{"compound": "triclinic Rb2PuHCl6", "space_group": "P-1", "method": "r2SCAN+U", "E above hull [meV per atom]": 81, "crystallographic density D_x [g/cm^3]": 3.39}